15R-ZnS, valence-band holes | HSE06+SOC | maximum S²σ/τ at 300 K 9.3 ×10¹⁰ W/(m K² s)
triclinic In4Cu3AgTe8 in P1, no. 1, conduction electrons | r²SCAN+SOC (remark: The undoped crystal's own electrons and holes change the coefficient by 10 μV/K or more up to 10¹⁸ per cm³ at 600 K and up to 10¹⁸ at 900 K, and the second set's often at heavier doping and lower temperature too. Those values hang on the gap, and on giving electrons and holes the same relaxation time. r2SCAN usually makes a gap too narrow. HSE06 gives these bands a gap of 0.75 eV) | maximum S²σ/τ at 300 K 4.2 ×10¹⁰ W/(m K² s) | maximum S²σ/τ at 600 K 17 ×10¹⁰ W/(m K² s) | maximum S²σ/τ at 900 K 31 ×10¹⁰ W/(m K² s)
monoclinic Ag4P2S7 in C2/c, no. 15, conduction electrons | HSE06+SOC | maximum S²σ/τ at 600 K 17 ×10¹⁰ W/(m K² s) | maximum S²σ/τ at 900 K 25 ×10¹⁰ W/(m K² s)
Zn2Ge3O8 in P4332, holes | r²SCAN+SOC | maximum S²σ/τ at 300 K 16 ×10¹⁰ W/(m K² s) | maximum S²σ/τ at 600 K 17 ×10¹⁰ W/(m K² s) | maximum S²σ/τ at 900 K 16 ×10¹⁰ W/(m K² s)
orthorhombic SnCsPS4 in Pnma, no. 62, conduction electrons | r²SCAN+SOC | maximum S²σ/τ at 300 K 16 ×10¹⁰ W/(m K² s) | maximum S²σ/τ at 600 K 25 ×10¹⁰ W/(m K² s) | maximum S²σ/τ at 900 K 32 ×10¹⁰ W/(m K² s)
rhombohedral ScYBa3S6 in R-3c, no. 167, valence-band holes | r²SCAN+SOC | maximum S²σ/τ at 600 K 25 ×10¹⁰ W/(m K² s) | maximum S²σ/τ at 900 K 32 ×10¹⁰ W/(m K² s)
orthorhombic SmO2H2Cl in Pnma, no. 62, valence-band holes | HSE06 | maximum S²σ/τ at 300 K 8.3 ×10¹⁰ W/(m K² s) | maximum S²σ/τ at 600 K 22 ×10¹⁰ W/(m K² s) | maximum S²σ/τ at 900 K 33 ×10¹⁰ W/(m K² s)
triclinic Sr3P4O13 in P-1, no. 2, valence-band holes | HSE06+SOC (remark: The holes are so heavy that they may hop rather than move in bands, which the calculation assumes) | maximum S²σ/τ at 300 K 6.0 ×10¹⁰ W/(m K² s) | maximum S²σ/τ at 600 K 5.3 ×10¹⁰ W/(m K² s) | maximum S²σ/τ at 900 K 4.8 ×10¹⁰ W/(m K² s)
monoclinic Cu2K2GeS4 in P2/c, no. 13, conduction electrons | r²SCAN+SOC | maximum S²σ/τ at 300 K 5.4 ×10¹⁰ W/(m K² s) | maximum S²σ/τ at 600 K 9.6 ×10¹⁰ W/(m K² s)
hexagonal Zn2Sr2Sb2O in P6_3/mmc, no. 194, valence-band holes | r²SCAN+SOC (remark: The undoped crystal's own electrons and holes change the coefficient by 10 μV/K or more up to 10¹⁸ per cm³ at 900 K, and the second set's often at heavier doping and lower temperature too. Those values hang on the gap, and on giving electrons and holes the same relaxation time. r2SCAN usually makes a gap too narrow. HSE06 gives these bands a gap of 0.94 eV) | maximum S²σ/τ at 900 K for abs(S) ≥ 100 μV/K 14 ×10¹⁰ W/(m K² s)
hexagonal Ba3Te2O9 in P6_3/mmc, no. 194, valence-band holes | HSE06+SOC | maximum S²σ/τ at 300 K 13 ×10¹⁰ W/(m K² s) | maximum S²σ/τ at 600 K 18 ×10¹⁰ W/(m K² s) | maximum S²σ/τ at 900 K 21 ×10¹⁰ W/(m K² s)
triclinic Ta3Bi7O18 in P1, no. 1, conduction electrons | r²SCAN+SOC | maximum S²σ/τ at 600 K 6.3 ×10¹⁰ W/(m K² s) | maximum S²σ/τ at 900 K 6.6 ×10¹⁰ W/(m K² s)
orthorhombic Al4BaO7 in Pnma, no. 62, valence-band holes | HSE06+SOC (remark: The holes are so heavy that they may hop rather than move in bands, which the calculation assumes) | maximum S²σ/τ at 300 K 8.7 ×10¹⁰ W/(m K² s)
CsLi2Cl3 in Pbcn, electrons | HSE06+SOC | maximum S²σ/τ at 600 K for abs(S) ≥ 100 μV/K 7.3 ×10¹⁰ W/(m K² s) | maximum S²σ/τ at 900 K for abs(S) ≥ 100 μV/K 14 ×10¹⁰ W/(m K² s)
orthorhombic Cu2Ba2O5 in Pna2_1, no. 33, valence-band holes | r²SCAN+SOC (remark: The undoped crystal's own electrons and holes change the coefficient by 10 μV/K or more up to 10¹⁹ per cm³ at 900 K, and the second set's often at heavier doping and lower temperature too. Those values, of which some even have their sign reversed, hang on the gap, and on giving electrons and holes the same relaxation time. r2SCAN usually makes a gap too narrow; The holes are so heavy that they may hop rather than move in bands, which the calculation assumes) | maximum S²σ/τ at 300 K 6.8 ×10¹⁰ W/(m K² s) | maximum S²σ/τ at 600 K 6.8 ×10¹⁰ W/(m K² s)
tetragonal MgAg2O4 in I4_1/a, no. 88, valence-band holes | HSE06+SOC | maximum S²σ/τ at 300 K 13 ×10¹⁰ W/(m K² s) | maximum S²σ/τ at 600 K 23 ×10¹⁰ W/(m K² s) | maximum S²σ/τ at 900 K 26 ×10¹⁰ W/(m K² s)
Ca3La4O9 in R3, holes | HSE06+SOC | maximum S²σ/τ at 900 K 14 ×10¹⁰ W/(m K² s)
tetragonal AlCu2BSe4 in I-4, no. 82, conduction electrons | HSE06+SOC | maximum S²σ/τ at 300 K for abs(S) ≥ 100 μV/K 4.9 ×10¹⁰ W/(m K² s)
rhombohedral InBi3S6 in R3m, no. 160, valence-band holes | HSE06+SOC | maximum S²σ/τ at 300 K for abs(S) ≥ 100 μV/K 3.5 ×10¹⁰ W/(m K² s)
ZnH2C4O4 in C2/c, holes | r²SCAN+SOC (remark: The holes are so heavy that they may hop rather than move in bands, which the calculation assumes) | maximum S²σ/τ at 600 K 12 ×10¹⁰ W/(m K² s) | maximum S²σ/τ at 900 K 12 ×10¹⁰ W/(m K² s)
rhombohedral In4CdAs4S in R3m, no. 160, valence-band holes | HSE06+SOC | maximum S²σ/τ at 900 K 20 ×10¹⁰ W/(m K² s)
K2AgVS4 in Fddd, electrons | HSE06+SOC | maximum S²σ/τ at 300 K 12 ×10¹⁰ W/(m K² s) | maximum S²σ/τ at 600 K 15 ×10¹⁰ W/(m K² s) | maximum S²σ/τ at 900 K 15 ×10¹⁰ W/(m K² s)
clinometaborite (HBO2), valence-band holes | HSE06+SOC (remark: The holes are so heavy that they may hop rather than move in bands, which the calculation assumes) | maximum S²σ/τ at 300 K 7.3 ×10¹⁰ W/(m K² s) | maximum S²σ/τ at 600 K 7.3 ×10¹⁰ W/(m K² s) | maximum S²σ/τ at 900 K 7.4 ×10¹⁰ W/(m K² s)
triclinic C14H18CdO12S2 in P-1, no. 2, valence-band holes | r²SCAN+SOC (remark: The holes are so heavy that they may hop rather than move in bands, which the calculation assumes) | maximum S²σ/τ at 300 K 5.0 ×10¹⁰ W/(m K² s)